Computed values

[r²SCAN] Cr2TiHfGe2 (P-62m): crystal density = 8.37 g/cc, energy above the lowest-energy combination of other phases = 40 meV per atom, atomization energy per atom = 4.75 eV/atom, density of states at the Fermi level = 0.44 per eV per atom
[GGA-PBEsol] Mn2GeSi (P21): crystal density = 7.40 g/cc, energy above the lowest-energy combination of other phases = 21 meV per atom, density of states at the Fermi level = 0.57 per eV per atom
[r2SCAN+rVV10] GaMg2LaO5 (P-1): crystal density = 5.34 g/cc, energy above the lowest-energy combination of other phases = 62 meV per atom, atomization energy per atom = 5.77 eV/atom
[r²SCAN] GaScO (P-3): crystal density = 5.01 g/cc, energy above the lowest-energy combination of other phases = 102 meV per atom, atomization energy per atom = 5.51 eV/atom, density of states at the Fermi level = 0.12 per eV per atom
[r2SCAN+rVV10] BiZn3 (Cmcm): crystal density = 8.23 g/cc, energy above the lowest-energy combination of other phases = 213 meV per atom, atomization energy per atom = 1.69 eV/atom, density of states at the Fermi level = 0.34 per eV per atom
[r2SCAN+rVV10] Bi3RhCo2 (P6_3/mcm): crystal density = 11.66 g/cc, energy above the lowest-energy combination of other phases = 246 meV per atom, atomization energy per atom = 3.78 eV/atom, density of states at the Fermi level = 0.49 per eV per atom
[r²SCAN] Ta3O4N (P2_1/m): crystal density = 10.91 g/cc, energy above the lowest-energy combination of other phases = 84 meV per atom, atomization energy per atom = 7.44 eV/atom, density of states at the Fermi level = 0.04 per eV per atom
[r2SCAN+rVV10] Th2AsON (P3m1): crystal density = 9.56 g/cc, energy above the lowest-energy combination of other phases = -25 meV per atom, atomization energy per atom = 7.26 eV/atom